DFT results

| crystal | symmetry | system | theory | remark | result |
|---|---|---|---|---|---|
| clean TiN(100) slab | - | C atom (bonded to 3 H and N; one of 8 alike) of intact adsorbed Zr(NMe2)4, coverage = 0.86/nm2 | r²SCAN ΔSCF on r²SCAN+rVV10 geometries | not checked against measurements | initial-state part of the C 1s shift (relative to C bonded to 3 H and N in gaseous Zr(NMe2)4, after adding the adsorbate-free surface's work function) 0.34 eV |
| monoclinic ZrO2 | - | carbon incorporated on the oxygen sublattice paired with carbon incorporated on the oxygen sublattice, charge +2, on the O site with 3 Zr at 2.05 to 2.16 Å, atom: C with 1 C at 1.25 Å and 3 Zr at 2.36 to 2.75 Å, part of the defect | r²SCAN ΔSCF | such values missed their lab check | initial-state contribution to the C 1s core-level shift relative to interstitial C in charge state +4 -6.99 eV |
| pristine tungsten (110) substrate | - | C atom (in C3H7Si; bonded to 2 H and 2 C) of reacted Si(nPr)Cl3 (split into C3H7Si (on W) and 3 × Cl (on W)), coverage = 0.88/nm2 | r²SCAN ΔSCF on r²SCAN+rVV10 geometries | not checked against measurements; other products may be lower | initial-state part of the C 1s shift (relative to C bonded to 2 H and 2 C in gaseous Si(nPr)Cl3, after adding the adsorbate-free surface's work function) 0.36 eV |
| clean CoSi2(111) surface with Si–Co–Si trilayer termination | - | C atom (bonded to 3 H and C; one of 3 alike) of intact adsorbed tBuNH2, coverage = 0.91/nm2 | r²SCAN ΔSCF on r²SCAN+rVV10 geometries | not checked against measurements | initial-state part of the C 1s shift (relative to C bonded to 3 H and C in gaseous tBuNH2, after adding the adsorbate-free surface's work function) 1.69 eV |
| SiO2 on the polar faces of 4H-SiC | - | C atom (bonded to 4 Si at 1.79 to 1.86 Å; 2.7 Å from the defect's centre; 1.6 Å into the 4H-SiC from the interface at the Si face (0001) of 4H-SiC) at interstitial H (charge 0; spin moment 1 μB; 0.6 Å into the amorphous SiO2 from the interface at the Si face (0001) of 4H-SiC) in a stack | PBEsol ΔSCF on HSE06 geometries | atoms' shifts narrowly missed their lab check; one small model of the interface | C 1s ΔBE (initial-state part, ref. mean BE inside 4H-SiC without the defect) -0.77 eV; C 1s binding energy shift due to final-state effects, relative to the average inside the 4H-SiC with the defect absent 0.12 eV |
| Ru(0001) slab with an ordered (2×2) overlayer of O adatoms in threefold hcp positions (¼ monolayer) | - | C atom (bonded to H, C and N; C-C 1.36 Å, C-N 1.37 Å) of intact adsorbed imidazole, coverage = 0.99/nm2 | r²SCAN ΔSCF on r²SCAN+rVV10 geometries | not checked against measurements | initial-state part of the C 1s shift (relative to C bonded to H, C and N in gaseous imidazole, 1.37 and 1.37 Å from its heavy neighbours, after adding the adsorbate-free surface's work function) 1.85 eV |
| pristine copper (111) substrate | - | C atom (bonded to H, 2 C and Hf; one of 5 alike) of intact adsorbed HfCp(NMe2)3, coverage = 0.67/nm2 | r²SCAN ΔSCF on r²SCAN+rVV10 geometries | not checked against measurements | initial-state part of the C 1s shift (relative to C bonded to H, 2 C and Hf in gaseous HfCp(NMe2)3, after adding the adsorbate-free surface's work function) 1.80 eV |
| amorphous HfO2 with 6.7 OH groups/nm² | - | C atom (bonded to H and 2 O) of intact adsorbed HCOOH, coverage = 0.84/nm2 | r²SCAN ΔSCF on r²SCAN+rVV10 geometries | not checked against measurements; one small patch, and a learned potential made the glass; at best metastable, as a reacted form is lower | initial-state part of the C 1s shift (relative to C bonded to H and 2 O in gaseous HCOOH) 0.34 eV |
| pristine rhodium (111) substrate | - | C atom (in CH3Zn; bonded to 3 H and Zn) of reacted ZnMe2 (split into CH3Zn (on Rh) and CH3 (on Rh)), coverage = 1.01/nm2 | r²SCAN ΔSCF on r²SCAN+rVV10 geometries | not checked against measurements; other products may be lower | initial-state part of the C 1s shift (relative to C bonded to 3 H and Zn in gaseous ZnMe2, after adding the adsorbate-free surface's work function) 0.62 eV |
| clean MgO(100) slab | - | C atom (in C5H7O2; bonded to O and 2 C; one of 2 alike) of reacted acetylacetone (enol) (split into C5H7O2 (on Mg) and H (on O)), coverage = 0.71/nm2 | r²SCAN ΔSCF on r²SCAN+rVV10 geometries | not checked against measurements; other products may be lower | initial-state part of the C 1s shift (relative to C bonded to O and 2 C in gaseous Hacac, 1.31, 1.38 and 1.49 Å from its heavy neighbours) -0.78 eV |
| bare (010) surface of NiSi (space group Pnma, b < a and b < c) | - | C atom (in C3H10AlN; bonded to 3 H and N; one of 3 alike) of reacted AlH3(NMe3) (split into C3H11AlN (on Ni and Si) and H (on Si)), coverage = 0.89/nm2 | r²SCAN ΔSCF on r²SCAN+rVV10 geometries | not checked against measurements; the thin slab distorts; the surface is metastable, as it has a lower form; other products may be lower | initial-state part of the C 1s shift (relative to C bonded to 3 H and N in gaseous AlH3(NMe3), after adding the adsorbate-free surface's work function) 1.21 eV |
| bare RuAl(110) | - | C atom (bonded to H, 2 C and Ru; C-C 1.42 to 1.43 Å, C-Ru 2.22 Å; one of 3 alike) of intact adsorbed Ru(EtCp)2, coverage 1.00 per nm² | r²SCAN ΔSCF on r²SCAN+rVV10 geometries | not checked against measurements; partly dissociated, with a bond stretched by over 18%; at best metastable, as a reacted form is lower | initial-state part of the C 1s shift (relative to C bonded to H, 2 C and Ru in gaseous Ru(EtCp)2, 1.43, 1.43 and 2.18 Å from its heavy neighbours, after adding the adsorbate-free surface's work function) 1.85 eV |
| bare Co(0001) | - | C atom (in C10H9Ru; bonded to H, 2 C and Ru; one of 9 alike) of reacted RuCp2 (split into C10H9Ru (on Co) and H (on Co)), coverage 1.19 per nm² | r²SCAN ΔSCF on r²SCAN+rVV10 geometries | not checked against measurements; other products may be lower | initial-state part of the C 1s shift (relative to C bonded to H, 2 C and Ru in gaseous RuCp2, after adding the adsorbate-free surface's work function) 1.65 eV |
| β-Ga2O3 | C2/m | C on O's site next to interstitial Ga, charge +1, on the Ga site with 4 O at 1.84 to 1.87 Å and the O site with 3 Ga at 1.84 to 1.94 Å, atom: C with 4 Ga at 1.82 to 1.94 Å, part of the defect | r²SCAN ΔSCF | such values missed their lab check | initial-state contribution to the C 1s core-level shift relative to interstitial C in charge state +4 -8.96 eV |
| clean Ge(100)-p(2×2) surface with asymmetric dimers | - | C atom (bonded to 2 H, C and S) of intact adsorbed EtSH, coverage = 0.78/nm2 | r²SCAN ΔSCF on r²SCAN+rVV10 geometries | not checked against measurements | initial-state part of the C 1s shift (relative to C bonded to 2 H, C and S in gaseous EtSH) 1.24 eV |
| hexagonal La2O3(0001) hydroxylated to 10.0 OH groups/nm² | - | C atom (in C2H5S; bonded to 2 H, C and S) of reacted EtSH (split into C2H5S (on La) and H (on O)), coverage = 0.83/nm2 | r²SCAN ΔSCF on r²SCAN+rVV10 geometries | not checked against measurements; one of several forms of this termination; the surface is metastable, as it has a lower form; other products may be lower | initial-state part of the C 1s shift (relative to C bonded to 2 H, C and S in gaseous EtSH) -1.15 eV |